Calculated properties

Compound, Space group, System, Functional, Result
SrCaIr4Ge4, #65, +1% biaxial strain in the (001) plane, PBEsol+SOC, density of states within about 0.2 eV of the Fermi level 0.279 states/eV per atom
MgRh2Si, #225, -, LDA, density of states within about 0.2 eV of the Fermi level 0.360 states/eV per atom; mean Fermi velocity 4.290 10⁵ m/s
Ni2Te, Cmcm, +1% biaxial strain in the (010) plane, rVV10, "density of states within about 0.2 eV of the Fermi level 1.240 states/eV per atom; energy relative to the unstrained cell 0.991 meV/atom; mean in-plane stress, positive in tension 0.774 GPa"
MgAg2Al2, C2/m, +3.6% biaxial strain in the (001) plane, r2SCAN+SOC, "density of states within about 0.2 eV of the Fermi level 0.225 states/eV per atom; mean in-plane stress, positive in tension 3.982 GPa"